Simulation summary

At the r2SCAN+U level, trigonal NaTlUBr6 in P-31c, trigonal shows an energy of formation of -1.53 eV per atom.
According to DFT (r2SCAN), rhombohedral CsSb(PO4)2 in R-3, rhombohedral has an energy of formation of -2.19 eV per atom.
At the r2SCAN+rVV10 level, monoclinic HgAuAsS3 in Cc, monoclinic shows an energy of formation of -0.13 eV per atom.
According to r2SCAN+U, monoclinic RbUCl4 in C2/c, monoclinic has an energy of formation of -2.23 eV per atom.
At the r2SCAN+U level, monoclinic CuCo3(PO4)4 in Pm, monoclinic shows an energy of formation of -1.82 eV per atom.
At the r2SCAN+rVV10 level, Ba2GaSb2 in Ibam shows an energy of formation of -0.99 eV per atom.
At the DFT (r2SCAN) level, triclinic Li4ZrNbTe2O12 in P1, triclinic shows an energy of formation of -2.16 eV per atom.
At the DFT (r2SCAN) level, orthorhombic NbRuIrPt in Pmmm, orthorhombic shows an energy of formation of -0.58 eV per atom.
At the r2SCAN+U level, Cs2Mn3PuF12 in C2/m shows an energy of formation of -3.23 eV per atom.
According to DFT (r2SCAN), Cu2Mo3Se4 in P-1 has an energy of formation of -0.46 eV per atom.
At the DFT (r2SCAN) level, LaAm5N6 in C2/m shows an energy of formation of -1.32 eV per atom.
According to r2SCAN+rVV10, rhombohedral Mn3CrTe8 in R-3m, rhombohedral has an energy of formation of -0.40 eV per atom.